The (010) facet of orthorhombic lanthanum orthoantimonate (space group No. 60) (19.4 Å thick film) was studied in DFT (PBEsol), where its mean distance to the nearest neighbour equals 2.036 Å, its distance between the film's outermost nuclei equals 17.36 Å and its shortest distance between two atoms equals 1.925 Å.
The (0001) facet of trigonal tin dioxide (space group No. 154) (10.4 Å thick film) was studied in MS2 (remark: doubtful: it includes the strain energy of another functional's geometry), where its surface energy equals 0.57 J/m2.
Within PBE+D4, the (110) facet of β-cristobalite silica (space group No. 122) (12.5 Å thick film) is found to have an electron affinity of 3.93 eV. In the lab, SiO2 (phase not stated) shows an electron affinity of 0.9 eV.
A neutral O-site vacancy (V_O) (site 3 of 4) in monoclinic SnGeSi2O8 (space group No. 5) (24-atom simulation cell, with respect to the elemental phases) was studied in PBEsol+D3 (remark: doubtful: it includes the strain energy of another functional's geometry), where its defect formation energy equals 3.87 eV.
Within DFT (PBE), the (11-20) facet of rhombohedral AgAl (space group No. 166) (5.9 Å thick film) is found to have a mean distance to the nearest neighbour of 2.666 Å, a distance between the film's outermost nuclei of 4.343 Å and a shortest distance between two atoms of 2.638 Å.
TiRuO3 (space group R3c) was studied in DFT (PBE), where its mean electron mass equals 1.35 m_e.
Cu on the Mg site (Cu_Mg) in magnesium oxide (substitution level 1/16) was studied in DFT (r2SCAN), where its net spin moment of the cell equals 0.999 μB and its largest spin moment on one atom equals 0.644 μB.
orthorhombic TiNiSi2 (space group No. 31) was studied in LDA (VWN), where its density of states within about 0.4 eV of the Fermi level equals 0.414 states/eV per atom.
The (001) surface of PtNiSiGe (space group P21) (14.1 Å film) was studied in DFT (LDA), where its mean distance to the nearest neighbour equals 2.320 Å, its distance between the film's outermost nuclei equals 12.62 Å and its shortest distance between two atoms equals 2.182 Å.
orthorhombic ZrTiN (space group No. 31) was studied in PET-OMat-S (machine-learned potential), where its lowest optical phonon at the zone centre (negative if imaginary) equals 91.32 cm⁻¹.
Within rVV10, Sb substituting for Te (site 4 of 7) in W4SeTe7 (space group Cm) (14.3% Sb) is found to have a lattice constant a of 29.03 Å, a lattice constant b of 3.548 Å, a lattice constant c of 6.135 Å, a mean distance from the doped site to its 3 nearest neighbours of 2.818 Å and a change in volume per atom of -0.896 %.
Within vdW-DF-cx, a slab cut parallel to the (110) plane of KHg2 (around 11 Å in thickness) is found to have a work function of 2.88 eV.
Within vdW-DF-cx, the (11-20) facet of rhombohedral Ga2NP (space group No. 160) (3.5 Å thick film) is found to have a calculated band gap of 2.45 eV.
Cu2InAl3 (space group Fmm2) was studied in PET-OMat-S (machine-learned potential), where its lowest optical phonon at the zone centre (negative if imaginary) equals 94.80 cm⁻¹.
Within LDA+U, a nanosheet of CdCl2-type nickel(II) chloride (3-layer) is found to have an electron affinity of 5.01 eV.
The (10-11) facet of hexagonal NaIn2 (space group No. 191) (5.5 Å thick film) was studied in PBE+D3, where its density of states within about 0.2 eV of the Fermi level equals 0.710 states/eV per atom.
Within DFT (PBEsol), C on the N site (C_N) (site 2 of 4) in triclinic Ge2TiSiN4O2 (space group No. 1) (8.33% C doping) is found to have a lattice constant a of 5.196 Å, a lattice constant b of 5.531 Å, a lattice constant c of 5.534 Å, a mean distance from the doped site to its 3 nearest neighbours of 1.909 Å and a change in volume per atom of 1.052 %.
Within DFT (PBEsol), the (11-20) facet of rhombohedral Y2ScGaN4 (space group No. 160) (4.9 Å thick film) is found to have a mean distance to the nearest neighbour of 2.096 Å, a distance between the film's outermost nuclei of 3.448 Å and a shortest distance between two atoms of 1.870 Å.
In on the Pd site (In_Pd) (next to 5 Pd and 5 Ti) in tetragonal Ti3Pd5 (space group No. 123) (substitution level 1/20) was studied in DFT (PBE), where its lattice constant a equals 3.317 Å, its lattice constant c equals 11.55 Å, its mean distance from the doped site to its 10 nearest neighbours equals 2.827 Å and its change in volume per atom equals 1.200 %.
orthorhombic Zn2Hg2S3Se (space group No. 25) was studied in PET-MAD-S 1.6 (machine-learned potential), where its energy of formation equals -0.59 eV/atom.
A neutral Ge-site vacancy (v_Ge) in cubic VGe3 (space group No. 223) (simulation box of 32 atoms) was studied in DFT (PBEsol), where its density of states within about 0.4 eV of the Fermi level equals 0.677 states/eV per atom, its spin polarisation near the Fermi level equals -0.05 %, its net spin moment of the cell equals 11.89 μB and its largest spin moment on one atom equals 1.352 μB.
A (110) film of AuInSn2 (about 7 Å thick (on the ordered crystal's own axes), with Ag for the outermost In) was studied in WC, where its calculated band gap equals 0.00 eV.
orthorhombic PdNiGeSi (space group No. 31) was studied in DFT (PBE), where its volume equals 14.5 Å³/atom.
A nanosheet of trigonal ZrSSe (space group No. 164) (4-layer) was studied in PBE+D3(BJ), where its mean distance to the nearest neighbour equals 2.600 Å, its height between the outermost atoms equals 20.74 Å and its mean spacing of the layers equals 5.921 Å.